MgAs2O6 (P63/mcm), at 600 K
functional: r²SCAN
50% thermal conductivity accumulation frequency: 108 cm⁻¹
90% thermal conductivity accumulation frequency: 385 cm⁻¹

CdZn2S3 (Cc), at 300 K
functional: r²SCAN
50% thermal conductivity accumulation frequency: 38 cm⁻¹
90% thermal conductivity accumulation frequency: 80 cm⁻¹

CuVO4 (Imma), at a temperature of 300 K
functional: r²SCAN+rVV10
50% thermal conductivity accumulation frequency: 116 cm⁻¹
90% thermal conductivity accumulation frequency: 292 cm⁻¹

6H-cadmium diiodide (P-3m1), at a temperature of 300 K
functional: r²SCAN+rVV10
50% thermal conductivity accumulation frequency: 29 cm⁻¹
90% thermal conductivity accumulation frequency: 64 cm⁻¹